{"compound": "orthorhombic CdHgPCl", "space_group": "Pmm2", "system": "-1.2% biaxial strain in the (010) plane", "method": "PBE", "electron effective mass [m_e]": 0.17}
{"compound": "rhombohedral ScBi2AlO6", "space_group": "R3", "method": "BLYP", "electron effective mass [m_e]": 0.58}
{"compound": "Mg5S4Se", "space_group": "I4/mmm", "method": "PBE", "remark": "doubtful", "electron effective mass [m_e]": 0.34}
{"compound": "monoclinic Ba2As2O5", "space_group": "P21/c", "method": "MS2", "electron effective mass [m_e]": 1.06}